1. Ba8Bi4O17 (P1), holes: r2SCAN+SOC (remark: The undoped crystal's own electrons and holes change the coefficient by 10 μV/K or more up to 10¹⁸ per cm³ at 900 K, and the second set's often at heavier doping and lower temperature too. Those values hang on the gap, and on giving electrons and holes the same relaxation time. r2SCAN usually makes a gap too narrow. HSE06 gives these bands a gap of 1.60 eV) Seebeck coefficient at 600 K and a carrier concentration of 1e+18 cm⁻³ 554 μV/K, Seebeck coefficient at 600 K and a carrier concentration of 1e+19 cm⁻³ 355 μV/K, Seebeck coefficient at 600 K and a carrier concentration of 1e+20 cm⁻³ 158 μV/K, Seebeck coefficient at 600 K and a carrier concentration of 1e+21 cm⁻³ 8 μV/K
2. Ba2MnTe3 (Pnma): r2SCAN+rVV10 mean linear CTE at 300 K 15.0 10⁻⁶/K, mean coefficient of linear thermal expansion from 300 to 1000 K 15.2 10⁻⁶/K, mean linear CTE at 300 K (full QHA) 16.2 10⁻⁶/K, Grüneisen parameter γ at 300 K 1.33, thermal pressure coefficient at 300 K 1.5 MPa/K, relative volume increase due to zero-point motion 0.33 % of volume
3. γ-MnO2 (C2/m): HSE ε_∞ 7.53, refractive index 2.74, n_max − n_min 0.517, reflectance in the transparent region below the gap 0.217, optical polarizability 4.76 Å³ per formula unit; vs expt.: MnO2 (pyrolusite, P42/mnm): refractive index 2.4 (at 589 nm)
4. ZrTaC2 (R-3m): r²SCAN room-temperature resistivity 17.0 uOhm cm